Task: estimate the HISS result for a near-interface C dangling bond (three C–Si back bonds) in SiO<sub>2</sub>/4H-SiC(11-20) after F addition (0.9 Å on the 4H-SiC side of interface 2) (remark: one site in one model; a lower structure may be missing; the passivant doesn't stay bonded at the defect; the defect moves or rebonds away from this site; its depth differs with its charge; the same calculation in HSE06 missed its lab check).
Answer: (0/-1) charge transition level above the VBM of 4H-SiC 2.17 eV